Simulation summary

amorphous Si73Sc27 oxynitride with 36% N
functional: HSE
remark: a learned potential made the glass
computed gap with tail states: 4.48 eV

amorphous Hf67Nb33 oxide
functional: r²SCAN+rVV10
remark: a learned potential made the glass
density: 7.605 g/cm³
Young's modulus: 121 GPa
mean coordination of the cations: 6.20
mean bond length: 2.067 Å
formation energy: -3.40 eV/atom

Hf0.91La0.09O0.82N0.757 glass
functional: r²SCAN with HSE06's shift
remark: a learned potential made the glass
computed Tauc gap: 3.14 eV
refractive index at 633 nm: 2.467

amorphous Si44Y28Mg20Ti8 oxynitride with 17% N
functional: HSE
remark: a learned potential made the glass
computed gap with tail states: 3.96 eV

56ZrO2·44TiO2 glass
functional: r²SCAN+rVV10
remark: a learned potential made the glass
density: 4.841 g/cm³
Young's modulus: 132 GPa
mean coordination of the cations: 6.21
mean bond length: 2.058 Å
formation energy: -3.50 eV/atom

amorphous As32Se39Te29
functional: r²SCAN with HSE06's shift
remark: a learned potential made the glass
refractive index at 1550 nm: 3.452

76.7ZnO-7.2In2O3-12.2SnO2-3.9Ga2O3 glass (mol%)
functional: r²SCAN+rVV10
remark: a learned potential made the glass
density: 6.028 g/cm³
Young's modulus: 110 GPa
mean coordination of the cations: 4.67
mean bond length: 2.028 Å
formation energy: -1.65 eV/atom

amorphous Si93Ti7 oxide
functional: a learned potential
density: 2.211 g/cm³
number density: 64.99 atoms/nm³
mean coordination of the cations: 4.016

Ge35Te40S25 glass
functional: r²SCAN
remark: a learned potential made the glass
static dielectric constant: 17.0

amorphous Fe68B26Ta6
functional: r²SCAN
remark: a learned potential made the glass
density: 8.182 g/cm³
mean coordination: 11.9
mean bond length: 2.463 Å
formation energy: -0.0160 eV/atom

71SiO2-29MgO glass (mol%)
functional: a learned potential
density: 2.401 g/cm³
number density: 72.10 atoms/nm³
mean coordination of the cations: 4.178

75Al2O3·25Sc2O3 glass
functional: r²SCAN
remark: a learned potential made the glass
static dielectric constant: 11.7

Ge15Te15S70 glass
functional: r²SCAN
remark: a learned potential made the glass
static dielectric constant: 9.04

Ge8As12Se80 glass
functional: r²SCAN
remark: a learned potential made the glass
static dielectric constant: 8.91

Al0.81Y0.19O1.072N0.285 glass
functional: r²SCAN+rVV10
remark: a learned potential made the glass
density: 3.565 g/cm³
Young's modulus: 153 GPa
mean coordination of the cations: 4.63
mean bond length: 1.953 Å
formation energy: -2.90 eV/atom

49.5HfO2-40.7ZrO2-9.9Sc2O3 glass (mol%)
functional: r²SCAN+rVV10
remark: a learned potential made the glass
density: 7.284 g/cm³
Young's modulus: 150 GPa
mean coordination of the cations: 6.52
mean bond length: 2.122 Å
formation energy: -3.72 eV/atom

Ge31Te56.6Se12.4 glass
functional: a learned potential
density: 5.082 g/cm³
number density: 29.28 atoms/nm³
mean coordination: 2.704

Si0.66Ba0.18Al0.16O0.551N0.793 glass
functional: r²SCAN with HSE06's shift
remark: a learned potential made the glass
computed Tauc gap: 4.39 eV
refractive index at 633 nm: 1.876

amorphous Sn73Ga21Zr6 oxide
functional: r²SCAN with HSE06's shift
remark: a learned potential made the glass
computed Tauc gap: 2.68 eV
refractive index at 633 nm: 2.062

37Ta2O5-63BaO glass (mol%)
functional: r²SCAN
remark: a learned potential made the glass
static dielectric constant: 13.8

amorphous Al78Mg13P9 oxide
functional: r²SCAN with HSE06's shift
remark: a learned potential made the glass
computed Tauc gap: 5.56 eV
refractive index at 633 nm: 1.640

83.7HfO2-16.3Nb2O5 glass (mol%)
functional: r²SCAN+rVV10
remark: a learned potential made the glass
density: 7.919 g/cm³
Young's modulus: 132 GPa
mean coordination of the cations: 6.32
mean bond length: 2.074 Å
formation energy: -3.46 eV/atom

amorphous Si78Al22 oxynitride with 35% N
functional: r²SCAN with HSE06's shift
remark: a learned potential made the glass
computed Tauc gap: 5.21 eV
refractive index at 633 nm: 1.707

76.7SnO2-11.4SiO2-8.3WO3-3.6In2O3 glass (mol%)
functional: r²SCAN
remark: a learned potential made the glass
static dielectric constant: 13.1